Computed values

transition-state theory on RPBE with PBEsol's prefactor predicts that a single Al atom adsorbed at the B step edge (triangular microfacet) of Pd(111) (remark: the same calculation in r2SCAN+rVV10 missed its lab check on barriers; the adatom is metastable, as it's lower once it enters or rearranges the surface; the slab's magnetism may be an artefact) has a k_terrace per path for hopping (T = 25 °C) of 1.3e+10 s⁻¹, a k_terrace per path for hopping (T = 100 °C) of 4.1e+10 s⁻¹ and a k_terrace per path for hopping (T = 250 °C) of 1.5e+11 s⁻¹.
DD-PBE0 on HSE06 geometries predicts that the Sc_Si–Al_Si pair in 4H-SiC (4H polytype, charge -1, spin 1/2, on the hexagonal site of Si and the quasi-cubic site of Si, about Cs symmetry, nucleus: Si with 4 C at 1.83 to 1.88 Å, 1.83 Å from the atom with the most spin, mean of 2 alike) (remark: the isotropic part lacks core polarization) has a ²⁹Si isotropic hyperfine coupling constant of 26.3 MHz and a silicon-29 dipolar hyperfine coupling constant (A∥ − A_iso)/2 of 0.35 MHz.